Simulation summary

We ran r2SCAN on a Ga atom (bonded to 4 O; 3.45 Å from the defect) at interstitial H (charge +1; as a hydroxyl; nearest metals In at 2.4 Å, In at 2.5 Å, In at 2.6 Å, Ga at 3.1 Å and In at 3.1 Å) in amorphous mixed oxide of indium, gallium and zinc in the atomic proportions 3:1:1 (remark: not checked against measurements; a learned potential made the glass; without the cell's charged background, about 0.2 eV higher per unit of positive charge; with the core hole its sign may differ) and found that its initial-state Ga 1s core-level binding energy shift relative to the Ga average in the defect-free film is -0.18 eV and its Ga 1s binding energy shift in the initial-state approximation, relative to the same atom without the defect is 0.04 eV.